crystal; space group; functional; volume [Å³ per atom]
NaHS; I4/m; DFT-LDA; 16